## Zr₃SnCN in P3̄m1, no. 164
r2SCAN meta-GGA results
electric field gradient Vzz at Sn: -29.9 ×10²¹ V/m²
asymmetry parameter of the electric field gradient at Sn: 0.00
electric field gradient Vzz at C: 0.46 ×10²¹ V/m²
asymmetry parameter of the electric field gradient at C: 0.00
electric field gradient Vzz at N: -0.54 ×10²¹ V/m²
asymmetry parameter of the electric field gradient at N: 0.00

## intermetallic Zr₆MoZn₅ in Cmmm, no. 65
r2SCAN meta-GGA results
electric field gradient Vzz at Mo: -1.18 ×10²¹ V/m²
asymmetry parameter of the electric field gradient at Mo: 0.07
Mo quadrupolar coupling constant CQ (absolute value): 0.629 MHz
highest NQR transition frequency for Mo: 0.189 MHz

## sodium lithium lead oxide Na₂Li₂PbO₄ in C2/m, no. 12
r2SCAN meta-GGA results
electric field gradient Vzz at Na: 1.69 ×10²¹ V/m²
asymmetry parameter of the electric field gradient at Na: 0.02
Na quadrupolar coupling constant CQ (absolute value): 4.24 MHz
highest NQR transition frequency for Na: 2.12 MHz
electric field gradient Vzz at Li: 0.11 ×10²¹ V/m²
asymmetry parameter of the electric field gradient at Li: 0.55

## intermetallic Hf₃Fe₈Al in R3m, no. 160
r2SCAN meta-GGA results
electric field gradient Vzz at Al: -0.09 ×10²¹ V/m²
asymmetry parameter of the electric field gradient at Al: 0.00
Al quadrupolar coupling constant CQ (absolute value): 0.327 MHz
highest NQR transition frequency for Al: 0.098 MHz

## potassium calcium neptunium oxide KCa₂NpO₆ in R3, no. 146
r2SCAN meta-GGA results
electric field gradient Vzz at K: 2.17 ×10²¹ V/m²
asymmetry parameter of the electric field gradient at K: 0.00
K quadrupolar coupling constant CQ (absolute value): 3.16 MHz
highest NQR transition frequency for K: 1.58 MHz
electric field gradient Vzz at Np: 9.40 ×10²¹ V/m²
asymmetry parameter of the electric field gradient at Np: 0.00

## HfZn2Ge2 in Cmcm
r2SCAN meta-GGA results
electric field gradient Vzz at Hf: 2.03 ×10²¹ V/m²
asymmetry parameter of the electric field gradient at Hf: 0.05
Hf quadrupolar coupling constant CQ (absolute value): 165 MHz
highest NQR transition frequency for Hf: 35.4 MHz

## KPdPSe4 in I4/mcm
r2SCAN+rVV10 results
electric field gradient Vzz at Se: 39.5 ×10²¹ V/m²
asymmetry parameter of the electric field gradient at Se: 0.82

## intermetallic Ta₂Co₃Rh₃ in Pmmm, no. 47
r2SCAN meta-GGA results
electric field gradient Vzz at Ta: 1.30 ×10²¹ V/m²
asymmetry parameter of the electric field gradient at Ta: 0.73
Ta quadrupolar coupling constant CQ (absolute value): 99.4 MHz
highest NQR transition frequency for Ta: 20.1 MHz